First-principles data

crystal; symmetry; functional; remark; result
ZnInAlS4; P21/m; DFT-HSE06; -; "calculated smallest direct gap 3.43 eV; calculated SOC-corrected band gap 3.26 eV"
beta-Sr2SiO4; -; DFT-HSE06; -; calculated smallest direct gap 6.37 eV
monazite-type PrPO4; -; DFT-HSE06; 4f levels left out; "calculated smallest direct gap 7.57 eV; calculated SOC-corrected band gap 7.48 eV"
NaMgBO3; C2/c; DFT-HSE06; -; calculated smallest direct gap 5.70 eV